DFT results

compound; space group; case; method; remark; result
tungsten aluminum sulfide (WAlS₄); #65; under +3.6% shear between [100] and [001]; DFT-PBEsol; -; "density of states within about 0.2 eV of the Fermi level 0.600 states/eV per atom; energy relative to the unstrained cell 5.105 meV/atom; shear stress 2.419 GPa"
In2Al4As3PSb2; C2; -; DFT-r2SCAN; -; volume 26 Å³/atom
InGa₄As₂P₃; #160; -; DFT-r2SCAN; -; "density 4.735 g/cm³; mean distance to the nearest neighbour 2.404 Å; lattice constant a 3.979 Å; lattice constant c 48.85 Å; mean distance from the Ga site to its 4 nearest neighbours 2.422 Å"
V5Al; Cmmm; -; DFT-HSE06; without LO-TO splitting; highest zone-center phonon 390 cm-1
potassium aluminum fluoride (KAl₂F₇); #65; -; DFT (LDA); -; formation energy -3.6 eV/atom
Hf₃S₅Se; #146; -; BEEF-vdW; -; hole mass (harmonic mean over directions) 0.382 m_e
yttrium scandium aluminum oxide (Y₂ScAlO₆); #12; -; OFR2; -; electron effective mass 0.97 m_e
barium niobium oxide (Ba₂Nb₂O₇); #12; -; DFT-PBEsol; doubtful; electron effective mass 0.58 m_e
Zr-Pd-Au-Sn compound ZrPdAuSn; #216; constrained to the ZrPdCuSn lattice; DFT-r2SCAN; doubtful; mean Fermi velocity 7.246 10⁵ m/s
Ba6SeSTe4; C2/m; -; DFT-r2SCAN; -; volume 41 Å³/atom
Ti-Ni-Ag compound TiNiAg; #107; -; HSE12s; -; volume 14 Å³/atom
Li2LaGaO4; I-42m; -; GAM; -; volume 12 Å³/atom
indium germanide (InGe₂); #12; -; DFT-HSE06; doubtful; lowest optical phonon at the zone centre (negative if imaginary) 50.69 cm⁻¹
O3-CoO₂; -; -; r2SCAN+D3(BJ); -; magnetic moment 0.3 μB/atom
HgMg₂S₂Se; #160; -; DFT-PBEsol; -; "elastic constant C13 39.65 GPa; elastic constant C33 77.87 GPa; elastic constant C44 13.66 GPa; Poisson's ratio (Hill average) 0.369; longitudinal speed of sound in a polycrystal 4.103 km/s; transverse speed of sound in a polycrystal 1.868 km/s"
MgAu3In2; P-3m1; on the lattice of MgRh3In2; DFT-r2SCAN; -; "density of states within about 0.2 eV of the Fermi level 0.261 states/eV per atom; Drude plasma energy (mean over directions) 8.392 eV; Drude plasma energy (in the basal plane) 8.412 eV; Drude plasma energy (along c) 8.351 eV; resistivity times mean free path, ρλ (mean over directions) 9.569 10⁻¹⁶ Ω m²; resistivity times mean free path, ρλ (in the basal plane) 9.518 10⁻¹⁶ Ω m²"
silver bismuth selenide (Ag₃BiSe₄); #215; -; DFT-PBEsol; -; formation energy 0.0 eV/atom
ordered BeS₀.₅Se₀.₅; #122; -; PET-OMat-S (machine-learned potential); without LO-TO splitting; highest zone-center phonon 623 cm-1
tantalum ruthenium nitride (TaRuN); #129; -; DFT-r2SCAN; -; "density 13.72 g/cm³; mean distance to the nearest neighbour 2.135 Å; lattice constant a 3.006 Å; lattice constant c 7.931 Å; mean distance from the Ru site to its first shell of neighbours 2.121 Å"
scandium cobalt hydride (ScCoH₆); #166; -; SevenNet-l3i5 (machine-learned potential); -; formation energy -0.2 eV/atom
In4BAs3Sb2; Cm; -; r2SCAN+rVV10; -; volume 27 Å³/atom
mercury platinum chloride (HgPtCl₆); #12; uniaxial strain ε = -1.5% along [001]; HSE06+D3; -; "lattice constant a 6.483 Å; lattice constant b 10.65 Å; lattice constant c 6.262 Å; density 4.961 g/cm³; mean distance to the nearest neighbour 2.349 Å; shortest distance from Hg to its first shell of neighbours 2.598 Å"
GaAlNP; Pmc21; -; DFT-HSE06; -; theoretical band gap 1.1 eV
cesium platinum hydride (Cs₂PtH₂); #139; -; PET-MAD-S 1.6 (machine-learned potential); -; volume 26 Å³/atom